{"compound": "rhombohedral Pt3S4Se4", "space_group": "R3", "method": "GGA-PBEsol", "theoretical E_gap [eV]": 0.00}
{"compound": "orthorhombic AlNOZn", "space_group": "Pmc21", "method": "HSE", "theoretical E_gap [eV]": 3.44}
{"compound": "R-Nb2O5", "system": "+2% strain along [010], no Poisson relaxation", "method": "GW (G0W0 from r²SCAN)", "theoretical E_gap [eV]": 3.69, "experiment": "unstrained Nb2O5 (phase not stated): band gap = 3.4 eV (approximate)"}
{"compound": "orthorhombic KLaO6Ti2", "space_group": "Imm2", "system": "at the lattice parameters of KLaSn2O6", "method": "HSE", "theoretical E_gap [eV]": 4.02}
{"compound": "K2PtSe2", "space_group": "Immm", "method": "DFT-LDA", "theoretical E_gap [eV]": 0.76}
{"compound": "rhombohedral Cu3Ir4", "space_group": "R3", "system": "external pressure of 20 GPa", "method": "GGA-PBEsol", "theoretical E_gap [eV]": 0.00}
{"compound": "trigonal BaO6Ta2", "space_group": "P-31m", "system": "(11-20) in-plane biaxial strain of +3%, no out-of-plane cell relaxation", "method": "HISS", "theoretical E_gap [eV]": 6.65, "experiment": "unstrained BaO6Ta2 (orthorhombic): band gap = 4.1 eV"}
{"compound": "2H-AgAlO2", "method": "HSE", "theoretical E_gap [eV]": 2.87, "experiment": "AgAlO2 (orthorhombic β, Pna21): band gap = 2.95 eV"}
{"compound": "rhombohedral BaCN2", "space_group": "R-3m", "method": "HSE", "theoretical E_gap [eV]": 4.04}
{"compound": "CaYTiPt2", "space_group": "I-4m2", "method": "r²SCAN", "theoretical E_gap [eV]": 0.00}
{"compound": "cubic AgPd2Sb", "space_group": "Fm-3m", "method": "HISS", "theoretical E_gap [eV]": 0.00}
{"compound": "trigonal Ni2Pt7", "space_group": "P-31m", "system": "under biaxial strain of +1.6% in the (11-20) plane", "method": "HSE", "theoretical E_gap [eV]": 0.00}